Computed values

Calculations on a zinc-for-aluminum substitution neighboring a zirconium-for-aluminum substitution in α-alumina (charge -1, spin 1/2, about C1 symmetry, nucleus: O with 2 Al at 1.78 to 1.88 Å, 1 Zn at 1.95 Å and 1 Zr at 2.14 Å, 2.14 Å from the atom with the most spin) with PBEsol on HSE06 geometries yield a ¹⁷O A_iso of -11.5 MHz, an anisotropic ¹⁷O hyperfine coupling constant b (A∥ = a + 2b) of -3.72 MHz, a ¹⁷O nuclear quadrupole coupling e²Qq/h of 2.39 MHz and a spin density integrated over the atom's Voronoi cell of 0.042 electrons.
With PBEsol ΔSCF on r²SCAN+rVV10 geometries, we obtain for a surface F atom (bonded to Hf; 0.5 Å below the adsorbate-free surface's top heavy atom) beside intact adsorbed H2O2 on fluorinated monoclinic HfO2(-111), with 18.3 F per nm² (coverage 0.76 per nm²) (remark: its lab check passed, but had no case like this; the surface is metastable, as it has a lower form; a bond of the surface opens) a F 1s core-level binding energy (CLBE, from the surface's pre-adsorption vacuum level, aligned to one measured peak) of 691.07 eV.
Calculations on a cadmium-for-gallium substitution in gallium phosphide (GaP) (lowest-energy configuration for each charge state) with r²SCAN (remark: not checked against measurements) yield a triply degenerate eigenvalue of the elastic dipole tensor (q = -1, E_F = E_v, > 0 for dilatation of the crystal) of 4.8 eV.
With transition-state theory with Eckart tunneling on PBE0-D3(BJ)//ωB97X-D3(BJ), we obtain for the gas-phase ligand exchange GeH4 + Al(C2H5)3 → GeH3CH2CH3 + AlH(C2H5)2 (remark: not checked against measurements) a log₁₀[k_∞(100 °C)/(cm³ molec⁻¹ s⁻¹)] of -27.8, a log₁₀[k_∞(200 °C)/(cm³ molec⁻¹ s⁻¹)] of -24.9, a log₁₀[k_∞(300 °C)/(cm³ molec⁻¹ s⁻¹)] of -23.0 and a log₁₀[k_∞(400 °C)/(cm³ molec⁻¹ s⁻¹)] of -21.6.
With LAK on r²SCAN geometries, we obtain for an O atom (bonded to 1 Ga and 2 Zn; to 1 Ga and 3 Zn without the defect; 3.39 Å from the defect) at an O vacancy with one H 3.9 Å away (charge -1; as H on metal; the missing O was bonded to 1 Ga and 3 Zn; the metals nearest to the vacant site are Zn at 1.5 Å, Zn at 1.6 Å, Zn at 1.8 Å, Zn at 2.0 Å and Zn at 3.3 Å) in amorphous gallium zinc oxide with an atomic Ga:Zn ratio of 1:2 (remark: such values missed their lab check; a learned potential made the glass; metals trap two of the electrons, and in HSE06 such forms are almost never as stable as charge +1) a ¹⁷O QCC (C_Q) of 4.60 MHz.
With ωB97X-D3(BJ), we obtain for the gas-phase abstraction Nb((CH3)3CN)(N(CH3)2)3 + OH → Nb(CH3C(CH2)(CH3)N)(N(CH3)2)3 + H2O a partial atomic charge (Hirshfeld) on Nb in product 1 of 0.78 e, a distance between the newly bonded O and H atoms in the second product of 0.96 Å, a Mayer bond index for the O-H bond formed in the second product of 1.00 and a q(O) (Hirshfeld, second product) of -0.33 e.
Calculations on atomic N adsorbed on bare rutile GeO2(110) (coverage 0.93 per nm²) with r²SCAN+rVV10 yield a shortest N-Ge bond length between adsorbate and surface of 2.01 Å and a shortest N-O bond length between adsorbate and surface of 1.43 Å.
Calculations on one H2 molecule in SnO2 in non-crystalline form (static geometry at the minimum-energy site of one simulation cell, centre 2.42 Å from the closest atom of the guest-free glass, closest contact H···O = 2.08 Å) with r²SCAN+rVV10 (remark: a learned potential made the glass; for the intact gas, which may also react with the glass) yield a highest harmonic frequency of the guest (host atoms fixed) of 4220 cm^-1, a 2nd highest guest harmonic frequency in the frozen-host approximation of 640 cm^-1, a 3rd highest harmonic frequency of the guest (host atoms fixed) of 570 cm^-1, a harmonic vibrational frequency of the guest's 4th highest mode with the glass atoms frozen of 390 cm^-1, a harmonic vibrational frequency of the guest's 5th highest mode with the glass atoms frozen of 320 cm^-1 and a harmonic vibrational frequency of the guest's 6th highest mode with the glass atoms frozen of 230 cm^-1.
Calculations on a Ge vacancy near the SiO2/strained Si0.75Ge0.25(110) interface (in-plane lattice parameter of Si) (in the Si0.75Ge0.25, 6.8 Å away from interface 1, site bonded to 1 germanium and 3 silicon atoms) with HSE (remark: one site in one model) yield a net spin polarization N↑ − N↓ in charge state -1 of 1 Bohr magnetons, a d_min(Si–Si) across the vacancy, q = -1 of 2.69 Å and a max. Hirshfeld spin per atom (Si, q = -1) of 0.33 Bohr magnetons.
Calculations on GaSb (space group F-43m) (in shear on (001) along [100], other stresses relaxed) with r²SCAN yield a true stress in shear at 21% strain of 7.27 GPa, a true stress in shear at 24.5% strain of 7.80 GPa, a true stress in shear at 28% strain of 7.62 GPa and a true stress in shear at 31.5% strain of 6.28 GPa.
Measurements on ZnO (P63mc) find a defect level above the valence band of 0.2 eV (for Ag, acceptor, on Zn site). With HSEsol, we obtain for a silver-for-zinc substitution in zinc oxide (ZnO) (lowest-energy configuration for each charge state) (remark: not checked against measurements) a (0/−) CTL above the VBM of 1.14 eV, a ∂(ε(0/-1) − E_VBM)/∂P of 1 meV/GPa and a d[E_C − ε(0/-1)]/dP of 13 meV/GPa.
With r²SCAN+rVV10//rev-vdW-DF2, we obtain for the reaction CoCp(CO)2* → CoCp(CO)* + CO* on Co/Si-terminated CoSi(100) precovered with 15.4 H per nm² (cell cross-section 1.56 nm^2) (remark: the same calculation in rev-vdW-DF2 missed its lab check on clean surfaces' barriers; the barrier may be too high, as the path starts above the reactants' lowest state; the slab's lower magnetic state isn't used) an intrinsic activation energy of the surface step, from the adsorbed reactant of 0.71 eV, a TS energy vs. gas-phase reactant of -0.96 eV and a transition-state energy relative to that on the clean surface, both referenced to the gas phase of 1.21 eV.
With rev-vdW-DF2, we obtain for the reaction Al(C2H5)(Cp)* → Al(C2H5)* + (Cp)* on Al-terminated NiAl(100) a d_TS(Al-C), breaking bond of 2.42 Å, a transition-state imaginary-mode wavenumber with immobile slab atoms, sign dropped of 360 cm^-1, a total net Bader charge of the adsorbed species in the TS geometry of -2.12 e and a zero-point energy contribution to the forward activation barrier of -0.03 eV.
With r²SCAN on r²SCAN+rVV10 geometries, we obtain for a Ta atom (in Cl3H2NTa; bonded to N and 3 Cl, and to N of the surface) of the adsorbed product of the step N-TaCl4* + NH2 → N-TaCl3(NH2)* + Cl (earlier: TaCl5 binds at N-H and loses Cl as HCl) on θ-TaN(0001), with a full layer of NH in the places of the next N (adsorbate coverage of 1.12 per nm²) (remark: an idealized termination; the product may have lower forms) a ground-state QTAIM charge of Ta of 2.50 e, a net Bader charge of the core-ionized tantalum atom, core-hole charge included of 2.05 e and an increase in the adsorbate's Bader electron population with the core hole (an overestimate of the charge transfer) of 1.18.
With PBE0-D3(BJ) on r²SCAN+rVV10 geometries, we obtain for the reaction Si-O + HCl → Si-Cl + H-O of one molecule with one Si-O bond in densified amorphous SiO2 (at one 1.62 Å bond picked as typical, with the attacked Si bonded to 4 O, and the leaving O to 2 Si at an angle of 137° to the bond) (remark: not checked against measurements; the glass is a bond-switching model) an energy of the pre-reaction complex relative to the gas-phase molecule and the bare glass of 1.46 eV.
With dielectric-dependent r²SCAN hybrid on r²SCAN geometries, we obtain for F_i at the 90° C-core Shockley partial in cubic silicon carbide (SiC) (space group F-43m) (Burgers vector 1/6⟨112⟩, line along ⟨110⟩, glide plane (111), core structure: glide set, with the double-period reconstruction, one defect per 12.3 Å of line) (remark: the same calculation in r2SCAN missed its lab check in Si) a dislocation binding energy with the Fermi level at the middle of the band gap, positive if attractive, defect charge +1 in the bulk and 0 at the dislocation core of 3.26 eV.
With transition-state theory with Eckart tunneling on r²SCAN-D4//ωB97X-D3(BJ), we obtain for the homogeneous gas-phase protolytic reaction between Al(CH3)2(NH2) and NH3 producing Al(CH3)(NH2)2 and CH4 (remark: the same calculation in ωB97M-V missed its lab check on rates) a log₁₀[k_∞(100 °C)/(cm³ molec⁻¹ s⁻¹)] of -15.6, a log₁₀[k_∞(200 °C)/(cm³ molec⁻¹ s⁻¹)] of -15.0, a log₁₀[k_∞(300 °C)/(cm³ molec⁻¹ s⁻¹)] of -14.6 and a log₁₀[k_∞(400 °C)/(cm³ molec⁻¹ s⁻¹)] of -14.2.
With r²SCAN+rVV10, we obtain for the reaction Si-O + H2 → Si-H + H-O of one molecule with one Si-O bond in amorphous Al2SiO5 (at one 1.61 Å bond picked as typical, with the attacked Si bonded to 4 O, and the leaving O to 2 Si at an angle of 144° to the bond, at the transition state) (remark: a learned potential made the glass; other bonds change too) a Bader charge on the attacked Si atom of 3.19 e, a QTAIM charge of the leaving O atom of -1.54 e, a net atomic charge of the molecule's attacking H from Bader analysis of -0.57 e and an atoms-in-molecules (AIM) net charge of the transferred hydrogen of 0.51 e.
Calculations on a zinc-for-hafnium substitution in hafnon (hafnium silicate) (μ_tot(q = -1) = 1 μB, μ_tot(q = -2) = 0 μB) with HSE (remark: one charge is never the lowest (negative U); the carrier changes its orbital on the way; from an extrapolated curve; such barriers missed their lab check, and real ones can be far lower) yield a classical barrier for hole capture at charge state -2 (configuration-coordinate diagram) of 0.01 eV.
Calculations on *NH3 + *Br → *NH2 + *HBr on ZrAl3(110) (D0₂₃, Al-terminated) with RPBE//rev-vdW-DF2 (remark: not checked against measurements) yield a reaction energy E_rxn, non-interacting separate adsorbates of 1.09 eV.
Calculations on Cu(110) with adsorbed OH and no other surface species or termination layer (intact molecule, surface coverage 0.93 nm^-2) with rev-vdW-DF2 (remark: the same calculation in r2SCAN+rVV10 missed its lab check) yield an E_ads (negative for stable adsorption) of -3.45 eV.
With DD-PBE0 on HSE06 geometries, we obtain for an aluminum-for-zirconium substitution neighboring a chlorine-for-oxygen substitution in monoclinic zirconia (space group P21/c) (charge -1, spin 1/2, on the O site with 3 Zr at a mean 2.09 Å, about C1 symmetry, nucleus: Zr with 7 O at 2.07 to 2.27 Å, 3.19 Å from the atom with the most spin) (remark: not checked against measurements) a ⁹¹Zr quadrupole coupling constant C_Q of -12.5 MHz.
Calculations on gaseous IF7 (name: iodine heptafluoride) with binary-encounter-Bethe (BEB) theory on G0W0 levels//ωB97X-D3(BJ) (remark: this method missed its lab check) yield a maximum total electron-impact ionization cross section of 11.5 Å².
Calculations on a Zn atom (neighbours O at 1.97, 2.00 and 2.01 Å; H at 1.67 Å; nearest metal Zn at 3.29 Å; 1.67 Å from the defect) at an O vacancy holding two H (charge 0; as two H on metals; the missing O was bonded to 3 In and 1 Zn; nearest metals In at 2.1 Å, In at 2.1 Å, Zn at 2.3 Å, In at 2.5 Å and Zn at 2.9 Å) in amorphous In-Ga-Zn oxide (In:Ga:Zn = 3:1:1) with r²SCAN ΔSCF (remark: not checked against measurements; a learned potential made the glass) yield a Zn 2p XPS binding energy shift vs. the mean over Zn atoms in the defect-free film of -0.03 eV.
Calculations on an isolated Hf adatom at the B-type step (triangular microfacet) on Ir(111) with GGA-PBEsol (remark: the same calculation in r2SCAN+rVV10 missed its lab check on barriers) yield an activation energy for adatom hopping on the upper terrace of 0.416 eV, a barrier to adatom hopping along the ascending step edge, on the lower terrace side of 0.648 eV, an E_a for step descent by hopping (initial state at the upper step edge) of 0.899 eV, an Ehrlich-Schwoebel (ES) barrier, hopping mechanism, as descent saddle minus terrace saddle of 0.565 eV, an activation energy for step descent via the exchange mechanism, starting at the upper edge of 0.751 eV and an ES barrier for descent by exchange, E_saddle(step) − E_saddle(terrace) of 0.417 eV.
Calculations on tin in place of silicon close to where SiO2 meets the polar surfaces of the 4H polytype of SiC (1.2 Å into the amorphous SiO2 from interface 2, the C face, (000-1), of 4H-SiC against SiO2, at a site bonded to 1 C + 3 O) with HSE (remark: one site in one model; includes a wider rearrangement of the stack; its depth differs with its charge; this method missed its lab check; includes rebonding) yield an E_vert(-1 → 0) − E_V in 4H-SiC of 0.68 eV, a reorganisation energy released in charge state 0 after vertical charge transition from -1 of 1.81 eV and a mass-weighted displacement ΔQ between charge states 0 and -1 of 18.1 amu^½ Å.
Calculations on the Cr(C6H6)(CO)⁻ + CO channel of dissociative attachment to Cr(C6H6)(CO)2 in the gas phase with PBE0-D3(BJ)//ωB97X-D3(BJ) (remark: not checked against measurements; a ground state's spin is unsure) yield an E_th (thermochemical, 0 K) of 1.36 eV.
With HSE06 on r²SCAN geometries, we obtain for Sn-doped BAs (F-43m, 5.7×10²⁰ cm⁻³, 1.56% of B sites substituted) (periodically repeated neutral dopants, lattice constants fixed at the undoped r2SCAN values, no SOC) (remark: not checked against measurements) a change in VBM energy due to doping, with the host atom cores as reference of -0.002 eV, a VBM spectral weight of 98 %, a VBM weight on Sn of 1.6 %, a ΔE_CBM (doped minus undoped, host cores aligned) of -0.078 eV, an unfolded weight at the conduction band edge E_c of 98 % and an atom-projected weight of Sn at the conduction band edge E_C of 3.2 %.
With rev-vdW-DF2, we obtain for the elementary step MoI4* → MoI3* + I* on C2H5-covered Mo(110) with 3.6 preadsorbed C2H5 per nm² (cell cross-section 1.12 nm^2) (remark: the barrier may be too high, as the path starts above the reactants' lowest state; the saddle has no imaginary mode on a rigid slab; the layer rearranges into a higher form than its reference, and a lower one may exist) a d_TS(Mo-I), breaking bond of 3.04 Å, a total net Bader charge of the adsorbed species in the TS geometry of -1.20 e and a zero-point energy contribution to the forward activation barrier of -0.01 eV.
Calculations on the homogeneous gas-phase protolytic reaction between SiI2(OCH3)2 and HI producing SiI3OCH3 and CH3OH with CCSD(T)//ωB97X-D3(BJ) (remark: the same calculation in ωB97M-V missed its lab check on activation energies; its basis overbinds saddles with such heavy atoms, so the barrier is probably too low) yield an enthalpic barrier at 298 K from infinitely separated reactants along the singlet reaction path of 87.5 kJ mol⁻¹.
Calculations on a shorted FeCAP made of (001)-oriented Pca21 ZrO2 and W(110) electrodes (8 cation planes thick, bcc W strained to fit the film, abrupt single-domain model, polarization counted from cubic fluorite, with 1 O added for each outermost cation at its top interface, polarized toward the top interface) with r²SCAN+rVV10 (remark: not checked against measurements) yield a zero-field OOP polarization of the mid-film geometry (ref. cubic fluorite) of 50.6 μC cm⁻², a displacement field D in the middle of the film of 50.0 μC cm⁻², an out-of-plane strain at the film center relative to bulk with the same in-plane lattice parameters of 0.1 % and a bulk-averaged out-of-plane polar cation–anion offset Δz_bulk of 0.29 Å.
Calculations on a cadmium-for-gallium substitution neighboring a manganese-for-gallium substitution in gallium nitride (GaN) (charge +1, spin 1, about Cs symmetry, nucleus: Ga with 4 N at 1.92 to 2.02 Å, 3.19 Å from the atom with the most spin, mean of 2 alike) with DD-PBE0 on HSE06 geometries (remark: the isotropic part lacks core polarization) yield an A_iso(⁶⁹Ga) of 26.1 MHz and a b(⁶⁹Ga) (axial hf term, A∥ = a + 2b) of 2.06 MHz.